First-principles data

We ran r2SCAN meta-GGA on a Zn atom (bonded to 4 O; 3.02 Å from the defect) at an O vacancy holding one H (charge +1; as H on metal; the missing O was bonded to 2 Ga and 1 Zn; nearest metals Ga at 1.8 Å, Ga at 1.9 Å, Zn at 2.6 Å, Zn at 3.0 Å and Zn at 3.2 Å) in low-density amorphous InGaZnO₄ (5.24 g/cm³) (remark: such values missed their lab check; a learned potential made the glass; the sign means little, as η is near 1) and found that its ⁶⁷Zn NMR quadrupolar coupling parameter C_Q is -18.7 MHz and its quadrupolar asymmetry is 0.98.